First-principles data

W₆C₅ (space group C2/m), (110) surface, 4.4-Å-thick slab
functional: DFT (PBEsol)
DOS within ~0.2 eV of EF: 0.546 states/eV per atom

NiAl (space group Pmmn)
functional: PW91
DOS within ~0.2 eV of EF: 0.592 states/eV per atom
mean carrier speed at the Fermi energy: 4.465 10⁵ m/s

VRuN (space group I4̄m2)
functional: DFT (PBE)
DOS within ~0.2 eV of EF: 0.837 states/eV per atom

MnP-type PtGe, (100) surface, 5.7-Å-thick slab
functional: DFT (PBEsol)
remark: doubtful
DOS within ~0.2 eV of EF: 0.572 states/eV per atom

C54-TiSi₂, (100) surface, 6.0-Å-thick slab
functional: WC
DOS within ~0.2 eV of EF: 0.715 states/eV per atom

WMoGeSi₃ (space group Amm2), (010) surface, 4.6-Å-thick slab
functional: r2SCAN meta-GGA
DOS within ~0.2 eV of EF: 0.604 states/eV per atom

Li₂AlGa₂As (space group P3m1), (112̄0) surface, 8.5-Å-thick slab
functional: DFT (PBEsol)
DOS within ~0.2 eV of EF: 0.156 states/eV per atom

WMo (space group Cmmm)
functional: DFT-LDA
DOS within ~0.2 eV of EF: 0.557 states/eV per atom
mean carrier speed at the Fermi energy: 7.796 10⁵ m/s

LaIrGe₃ (space group I4mm), (100) surface, 4.4-Å-thick slab
functional: optB88-vdW
remark: doubtful
DOS within ~0.2 eV of EF: 0.654 states/eV per atom

TiRuNiAl (space group P4mm), (110) surface, 4.3-Å-thick slab
functional: DFT (PBE)
DOS within ~0.2 eV of EF: 0.762 states/eV per atom

β-Sn (space group I4₁/amd), (110) surface, 12.4-Å-thick slab
functional: DFT-LDA
remark: doubtful: the k-mesh, or the interpolation on it, may be too coarse
DOS within ~0.2 eV of EF: 0.575 states/eV per atom

LaB₆ (space group Pm3̄m), (111) surface, 7.2-Å-thick slab
functional: DFT (PBEsol)
remark: doubtful
DOS within ~0.2 eV of EF: 0.114 states/eV per atom

Nb2WRuN3 (space group Imm2), (100) surface, 6.3 Å film
functional: DFT (PBEsol)
DOS within ~0.2 eV of EF: 0.670 states/eV per atom

RuNiAl₄ (space group R3̄m)
functional: DFT (PBEsol)
DOS within ~0.2 eV of EF: 0.545 states/eV per atom

PaC₂, (001)-oriented film, ~9 Å thick
functional: r2SCAN meta-GGA
DOS within ~0.2 eV of EF: 0.698 states/eV per atom

hexagonal TaB₂
functional: LDA+SOC
DOS within ~0.2 eV of EF: 0.320 states/eV per atom
mean carrier speed at the Fermi energy: 8.761 10⁵ m/s

CoCuAl (space group F4̄3m), (110) surface, 3.9-Å-thick slab
functional: DFT (PBEsol)
DOS within ~0.2 eV of EF: 1.026 states/eV per atom
spin polarization near the Fermi level: -50.33 %
largest local spin magnetic moment μ_spin: 1.108 μ_B

HfVGe, (001)-oriented film, roughly 7 angstroms thick, using the ordered phase's crystallographic axes, outermost germanium atoms replaced by lead
functional: DFT (PBEsol)
DOS within ~0.2 eV of EF: 1.179 states/eV per atom

PdNi₂ (space group I4/mmm), (101) surface, 12.9-Å-thick slab
functional: DFT (PBE)
DOS within ~0.2 eV of EF: 1.673 states/eV per atom
spin polarization near the Fermi level: -77.18 %
largest local spin magnetic moment μ_spin: 0.829 μ_B

Ta₂MoSi₆ (space group C222), (001) surface, 13.1-Å-thick slab
functional: DFT (PBE)
DOS within ~0.2 eV of EF: 0.587 states/eV per atom

NiAs, (112̄0)-oriented film, thickness of about 7 Å, with substitution of the outermost Ni by Co
functional: revPBE
DOS within ~0.2 eV of EF: 0.599 states/eV per atom

CrTaO₄ (space group Cmmm), (010) surface, 9.8-Å-thick slab
functional: DFT (PBE)
DOS within ~0.2 eV of EF: 0.161 states/eV per atom
spin polarization near the Fermi level: 99.98 %
largest local spin magnetic moment μ_spin: 2.812 μ_B

rutile WO₂ (space group P4₂/mnm)
functional: WC
DOS within ~0.2 eV of EF: 0.265 states/eV per atom

Co (space group Fm3̄m), (110) surface, 6.2-Å-thick slab
functional: DFT-LDA
DOS within ~0.2 eV of EF: 1.289 states/eV per atom
spin polarization near the Fermi level: -75.21 %
largest local spin magnetic moment μ_spin: 1.818 μ_B